rev-vdW-DF2 predicts that bond scission in CH3CH2CH* yielding CH3CH2C* + H* on Si-terminated TiSi(210) (axes chosen so that b < c < a) (remark: not checked against measurements) has a surface reaction energy ΔE, each adsorbate in its own cell of 0.40 eV.

a collision-limit estimate on r2SCAN-D4//PBE0-D3(BJ) gives the gas-phase reaction PtCl2(tmeda) → PtCl2 + tmeda (tmeda: tetramethylethylenediamine) (remark: not checked against measurements; spin-orbit coupling is treated only roughly) a log₁₀ of the upper-bound high-pressure-limit rate coefficient in s⁻¹ at 200 °C of -11.4, a log₁₀ of the upper-bound high-pressure-limit rate coefficient in s⁻¹ at 300 °C of -6.0 and a log₁₀ of the upper-bound high-pressure-limit rate coefficient in s⁻¹ at 400 °C of -2.2.

ωB97M-V//ωB97X-D3(BJ) gives gaseous Al(CF3)Cl2 (name: dichloro(trifluoromethyl)aluminium) a Cl(3p) character of the hole left by vertical ionisation of 33 %, a F(2p) character of the hole left by vertical ionisation of 32 %, a C(2p) character of the hole left by vertical ionisation of 17 %, a C(2s) character of the hole left by vertical ionisation of 8 %, a proportion of the orbital vacated on vertical ionisation lying outside the occupied shells of the free atoms of 4 % and an RMS radius of the orbital vacated by vertical ionization of 2.1 Å.

B2GP-PLYP-D3(BJ)//ωB97X-D3(BJ) predicts that the gas-phase dissociation MeNH2 → NHMe + H (parent molecule: methylamine) (remark: not checked against measurements) has a bond dissociation energy (BDE) at 0 K of 4.12 eV.

HSE06 ΔSCF on r2SCAN+rVV10 geometries predicts that a C atom (in C2H6HfO2; bonded to 3 H and O; C-O 1.43 Å) of the adsorbed product of the step O-H* + O-Hf(OMe)3* → (O)2Hf(OMe)2* + MeOH (earlier: Hf(OMe)4 monomer binds at O-H and loses OMe as MeOH) on hydroxylated m-HfO2(-111) slab with 2.3 singly coordinated and 2.3 bridge-bonded OH groups per nm² of surface (0.76 nm⁻² coverage) (remark: not checked against measurements; the product may have lower forms) has a C 1s ΔBE vs. C bonded to 3 H and O in Hf(OMe)4 gas of -1.09 eV.

DFT (r2SCAN) gives a Ga atom (bonded to 4 O; 3.14 Å from the defect) at interstitial H (charge -1; as H on metal; nearest metals In at 1.8 Å, In at 1.9 Å, Ga at 3.1 Å, In at 3.2 Å and In at 3.4 Å) in a-InGaO (In:Ga = 3:1) (remark: such values missed their lab check; a learned potential made the glass; usually not the lowest form at this charge; includes a lasting rearrangement of the glass) a C_Q(⁷¹Ga) of -11.0 MHz and an EFG asymmetry parameter η of 0.42.

ωB97X-D3(BJ) gives gaseous ZrF4(PMe3) (name: tetrafluoro(trimethylphosphine)zirconium) a Zr Hirshfeld charge of 0.83 e, a Hirshfeld charge on each F atom of -0.29 e and a Hirshfeld charge on the trimethylphosphine ligand of 0.33 e.

r2SCAN+rVV10 predicts that an N atom (bonded to 2 C and Hf, and to Mo of the surface) of intact adsorbed Hf(NMe2)4 on O(2×1)/Mo(110) with threefold-hollow adsorption at θ_O = 0.5 (0.89 nm⁻² coverage) (remark: partly dissociated, with a bond stretched by over 18%; at best metastable, as a reacted form is lower) has a shortest N-C bond distance of 1.47 Å, a maximum bond distance r_max(N–C) of 1.48 Å, an interatomic distance between bonded N and Hf atoms of 2.24 Å, a N–Mo(surf) bond length of 2.30 Å and a z coordinate relative to the highest non-hydrogen atom of the slab without adsorbate of 1.3 Å.

r2SCAN-D4//ωB97X-D3(BJ) predicts that the gas-phase dissociation GaMe2(iBu) → GaMe2 + iBu (remark: not checked against measurements) has a bond dissociation energy (BDE) at 0 K of 2.83 eV.

harmonic transition-state theory on rev-vdW-DF2 predicts that dissociation of adsorbed COOH into adsorbed CO2 and an adsorbed H atom on Ni-terminated δ-Ni2Si(100) (axes b < a < c) (remark: this method missed its lab check on barriers) has a base-10 logarithm of the forward reaction rate constant in s⁻¹ at 200 °C of 2.7, a base-10 logarithm of the forward reaction rate constant in s⁻¹ at 300 °C of 4.6, a base-10 logarithm of the forward reaction rate constant in s⁻¹ at 400 °C of 5.9 and a log10(k_rev/s⁻¹) at 300 °C, per site at unit coverages of 3.6.

DD-PBE0 predicts that nitrogen incorporated in place of oxygen in the amorphous In2O3 network (n-type limit (EF at the CBM), ½N2 and ½O2 reservoirs, O site with pre-defect bonds to In of 2.12, 2.15, 2.17 and 2.47 Å) (remark: a learned potential made the glass; not checked against measurements, and a related check on crystals missed; a single hole may be bound too weakly; one site in one model) has an energy required to form the defect in charge state 0 of 4.61 eV.

transition-state theory on optB88-vdW//r2SCAN+rVV10 gives the reaction C4H9S* → C4H8 + S* + H* at a full inhibitor layer of butanethiol (bound by BuSH + OH* → C4H9S* + H2O; 3.1 per nm²) on a-Ta2O5 with an OH site density of 4.7 sites/nm² (slab cell with a surface area of 1.27 nm²) (remark: r2SCAN+rVV10 missed its lab check on layers' densities and losses; one patch of a glass that a learned potential made; the slab has a lower form) an activation energy of the forward reaction from the local Arrhenius slope at 250 °C of 1.70 eV, a decadic logarithm of the rate constant for the forward step in s⁻¹ at 250 °C of -3.2, a common logarithm of the rate coefficient for the reverse process (per second) at 250 °C of 8.3, an Ea for desorption of the gaseous product (Arrhenius, 250 °C) of 0.54 eV and a 250 °C desorption rate constant of the gaseous product, as log10(k/s⁻¹) of 11.1.